Computed values

compound, system, method, remark, result
gallium phosphide, "Zn(Ga)-H(i) complex, charge 0, atom: P with 1 H at 1.41 Å and 3 Ga at 2.36 Å, 1.4 Å from the defect", r2SCAN ΔSCF, "such values missed their lab check, which had only other elements; one k-point can split like atoms by about 0.3 eV", P 2p core-level shift relative to the perfect crystal 0.64 eV; initial-state contribution to the P 2p core-level shift relative to the perfect crystal 0.45 eV; screening contribution to the P 2p binding-energy shift with respect to the pristine crystal 0.19 eV
diffusion of the pair of substitutional Mo and a vacancy on Al sites along the (112)[1-10] symmetric tilt grain boundary in θ-CuAl2, -, r2SCAN, "not checked against measurements; the defect's lowest form includes an antisite, and might come apart; a path might leave an antisite behind; a lower path may exist", "ΔE_m ([1-10]) 1.99 eV; ΔE_m ([11-1]) 1.99 eV; excess migration barrier over bulk for the easiest direction 0.52 eV; migration barrier in the easiest direction minus the bulk's, plus the segregation energy -0.51 eV"
NH2 adsorbed on the bare (111) facet of Ag, "non-dissociative adsorption, θ = 0.87 nm⁻²", rev-vdW-DF2, -, shortest bond from adsorbate N to surface Ag 2.22 Å
lone Ag adatom at a step of Nb(110) whose edge runs along a close-packed row, -, r2SCAN+rVV10, the program warned about an electronic state; the slab's magnetism may be an artefact, "total-energy difference, adatom at the base of the step minus adatom on the terrace -0.364 eV"
surface reaction cyclo[CCCHCCH(O)CH](a) → CHCCCHCCHO(a) on the Ir(100) facet, -, harmonic transition-state theory on r2SCAN+rVV10//rev-vdW-DF2, the same calculation in rev-vdW-DF2 missed its lab check on barriers, log10 of the forward rate coefficient in s⁻¹ at 200 °C 6.9; log10 of the forward rate coefficient in s⁻¹ at 300 °C 8.1; log10 of the forward rate coefficient in s⁻¹ at 400 °C 9.0; lg(k_rev/s⁻¹) at 300 °C -11.2
amorphous Ga-Zn oxide (Ga:Zn = 1:1), "O atom (bonded to 2 Ga and 1 Zn; 2.75 Å from the defect) at interstitial H (charge -1; as H on metal; nearest metals Zn at 1.6 Å, Zn at 1.8 Å, Ga at 3.1 Å, Ga at 3.1 Å and Zn at 3.3 Å)", LAK on r2SCAN geometries, such values missed their lab check; a learned potential made the glass; usually not the lowest form at this charge, C_Q(¹⁷O) 4.64 MHz
I-precovered Mo(110) (6.2 I per nm²) with adsorbed NH3, slab area 1.12 × 10⁻¹⁴ cm² per cell, optB88-vdW//rev-vdW-DF2, the same calculation in rev-vdW-DF2 missed its lab check on clean surfaces, "surface binding energy of the adsorbate, E_b (negative if bound) -0.91 eV; change in adsorption energy relative to the clean surface (positive = weaker binding) 0.21 eV"
isolated Zn adatom at the B-type step (triangular microfacet) on Al(111), -, transition-state theory on PBEsol with r2SCAN+rVV10's prefactor, the same calculation in r2SCAN+rVV10 missed its lab check on barriers, on-terrace surface-diffusion hopping rate per path at 25 °C 6.8e+10 s⁻¹